Computed values

Cu3AsSe2S2 in C2, neutral Cu vacancy by DFT (r2SCAN) -> vacancy-induced change in total magnetic moment 0.00 Bohr magnetons
EuRh2B2N in I4/mmm, No. 139, neutral V_N by DFT (r2SCAN) -> vacancy-induced change in total magnetic moment 0.38 Bohr magnetons
LiSrN in Pnma, No. 62, neutral V_N by DFT (r2SCAN) (remark: unsure) -> vacancy-induced change in total magnetic moment 0.00 Bohr magnetons
AgCuZnSnTe4 in I-4, No. 82, neutral V_Zn by r2SCAN+rVV10 -> vacancy-induced change in total magnetic moment 0.00 Bohr magnetons
YSb3Se6 in P21/m, No. 11, neutral V_Sb by r2SCAN+rVV10 -> vacancy-induced change in total magnetic moment 0.00 Bohr magnetons
Ca2ZnN2 in I4/mmm, No. 139, neutral V_N by DFT (r2SCAN) (remark: unsure) -> vacancy-induced change in total magnetic moment 0.00 Bohr magnetons
KLi3Fe(C2O4)3 in R-3c, No. 167, neutral V_Fe by r2SCAN+U -> vacancy-induced change in total magnetic moment -2 Bohr magnetons
sinoite (Si2ON2), neutral V_N by r2SCANh -> vacancy-induced change in total magnetic moment 1 Bohr magnetons
Y3CdN in Imma, neutral N vacancy by DFT (r2SCAN) -> vacancy-induced change in total magnetic moment 0.00 Bohr magnetons
Ag4(SO4)Te in P213, No. 198, neutral V_O by DFT (r2SCAN) -> vacancy-induced change in total magnetic moment 0.00 Bohr magnetons
Dy2Pd4Ga3 in Cmce, No. 64, neutral V_Ga by DFT (r2SCAN) (remark: 4f moments left out) -> vacancy-induced change in total magnetic moment 0.00 Bohr magnetons
Cu2CdSnSe2S2 in Fmm2, No. 42, neutral V_Cu by DFT (r2SCAN) -> vacancy-induced change in total magnetic moment 0.00 Bohr magnetons
SrCaMnO4 in I4mm, No. 107, neutral V_O by DFT (r2SCAN) -> vacancy-induced change in total magnetic moment 0.00 Bohr magnetons
stannite-type CuZn2GaSe4, neutral V_Se by hybrid DFT (HSE06) -> vacancy-induced change in total magnetic moment 0.00 Bohr magnetons
Fe2Pt3Al in P4/mmm, No. 123, neutral V_Fe by DFT (r2SCAN) -> vacancy-induced change in total magnetic moment 2.8 Bohr magnetons
NaLaOsH6 in F-43m, No. 216, neutral V_La by DFT (r2SCAN) -> vacancy-induced change in total magnetic moment 3 Bohr magnetons
Ho5Tl3 in P63/mcm, neutral Tl vacancy by DFT (r2SCAN) (remark: 4f moments left out) -> vacancy-induced change in total magnetic moment 0.00 Bohr magnetons
chalcopyrite MgSiP2 in I-42d, neutral Mg vacancy by DFT (r2SCAN) -> vacancy-induced change in total magnetic moment 0.00 Bohr magnetons
Nb3GeN in Cmcm, No. 63, neutral V_N by DFT (r2SCAN) -> vacancy-induced change in total magnetic moment 0.00 Bohr magnetons
Pb2ZrTiO6 in P4mm, No. 99, neutral V_O by r2SCAN+U -> vacancy-induced change in total magnetic moment 0.00 Bohr magnetons
MgGa2GeN4 in I-42m, No. 121, neutral V_Ga by DFT (r2SCAN) -> vacancy-induced change in total magnetic moment 3 Bohr magnetons
ScTi2PtN in I4/mcm, No. 140, neutral V_N by DFT (r2SCAN) -> vacancy-induced change in total magnetic moment 0.00 Bohr magnetons
Fe3Co3Si2 in R3m, No. 160, neutral V_Fe by DFT (r2SCAN) -> vacancy-induced change in total magnetic moment -1.99 Bohr magnetons
Cd5OS4 in I-4, neutral Cd vacancy by r2SCAN+rVV10 -> vacancy-induced change in total magnetic moment 0.00 Bohr magnetons